DFT results

beta-Si3N4 (P63/m), started as P63 | SCAN (remark: doubtful: it includes the strain energy of another functional's geometry) | energy relative to the P63/m structure: 0.17 meV/atom